Li5Mn2Fe3O10 (P-1) | r²SCAN+U | calculated electronic band gap 1.61 eV